cubic TaO (space group Pm-3m) by HSE06 -> density of electronic states g(E) within roughly 0.4 eV on either side of the Fermi level 0.199 states/eV per atom
HfTiMn4 (space group F-43m), neutral Mn-on-Hf antisite, 24-atom cell by optB88-vdW -> density of electronic states g(E) within roughly 0.4 eV on either side of the Fermi level 1.320 states/eV per atom, electron spin polarization in an energy window around E_F 24.21 %, net spin magnetisation per cell 13.98 μ_B, maximum local spin moment 3.088 μ_B
tetragonal CaLaPd5P2 (space group P4/mmm), Hf_Ca, 1 in 4 by vdW-DF2 -> density of electronic states g(E) within roughly 0.4 eV on either side of the Fermi level 0.305 states/eV per atom
tetragonal Ca2ZnNSb (space group P4/mmm) by GGA-PBEsol -> density of electronic states g(E) within roughly 0.4 eV on either side of the Fermi level 0.118 states/eV per atom
monoclinic Pt3CuAl8 (space group C2/m) by r²SCAN -> density of electronic states g(E) within roughly 0.4 eV on either side of the Fermi level 0.353 states/eV per atom
tetragonal La2SnGe2 (space group P4/mbm) by r²SCAN -> density of electronic states g(E) within roughly 0.4 eV on either side of the Fermi level 0.440 states/eV per atom
monoclinic Ca3Ti5SbO12 (space group Cm), middle pair by r2SCAN+D3(BJ)-ATM -> density of electronic states g(E) within roughly 0.4 eV on either side of the Fermi level 0.364 states/eV per atom
orthorhombic Nb13Au3 (space group Pmmm), C_i^{0}, 32-atom cell by LDA -> density of electronic states g(E) within roughly 0.4 eV on either side of the Fermi level 0.977 states/eV per atom
cubic SrLaCoH6 (space group F-43m) by HSEsol -> density of electronic states g(E) within roughly 0.4 eV on either side of the Fermi level 0.023 states/eV per atom, electron spin polarization in an energy window around E_F 65.59 %
orthorhombic Pt3ZnPb2 (space group Cmcm) by BLYP -> density of electronic states g(E) within roughly 0.4 eV on either side of the Fermi level 0.371 states/eV per atom
tetragonal Sc2Pd2Pb (space group P4/mbm), In_Pb, 1 in 6 by GGA-PBEsol -> density of electronic states g(E) within roughly 0.4 eV on either side of the Fermi level 0.552 states/eV per atom
hexagonal Ru3Ir (space group P6_3/mmc), Cu_Ru, 1 in 18 by r²SCAN -> density of electronic states g(E) within roughly 0.4 eV on either side of the Fermi level 0.846 states/eV per atom
orthorhombic Ag14GaSn (space group Amm2), v_Ag^{0} (site 1 of 7), 32-atom cell by LDA -> density of electronic states g(E) within roughly 0.4 eV on either side of the Fermi level 0.303 states/eV per atom
rhombohedral Mg5Al9 (space group R-3m), Mg_i^{0}, 56-atom cell by LDA -> density of electronic states g(E) within roughly 0.4 eV on either side of the Fermi level 0.388 states/eV per atom
rhombohedral Y8SbTe4Se3 (space group R-3m), S_Te (site 1 of 2), 1 in 8 by mBEEF -> density of electronic states g(E) within roughly 0.4 eV on either side of the Fermi level 0.441 states/eV per atom
Sr3YZn4 (space group P4/mmm), neutral Zn vacancy (5-fold site), 32-atom cell by r2SCAN+SOC -> density of electronic states g(E) within roughly 0.4 eV on either side of the Fermi level 0.701 states/eV per atom